Calculated properties

Formula	Case	Method	Remark	Quadrupole coupling C_Q of ¹⁷O [MHz]	Field-gradient asymmetry η
amorphous phase of In-Ga-Zn-O with 1:4:1 cation stoichiometry	O atom (bonded to 2 In and 1 Ga; to 2 In, 1 Ga and 1 Zn without the defect; 3.21 Å from the defect) at an O vacancy (charge +2; the missing O was bonded to 2 Ga and 1 Zn; nearest metals Ga at 2.2 Å, Zn at 2.5 Å, Ga at 2.9 Å, Ga at 3.0 Å and Ga at 3.2 Å)	r2SCAN	such values missed their lab check; a learned potential made the glass; includes a lasting rearrangement of the glass	3.78	0.41